Calculated properties

compound, symmetry, system, method, result
TiRu5Si4, P4/mmm, -, r2SCAN, lattice parameter along the a axis 2.947 angstrom; c 14.69 angstrom
Cu3Au-type MnPd3, -, "(111) surface plane, 4.4 Å slab", HISS, total magnetic moment per atom 1.29 μB per atom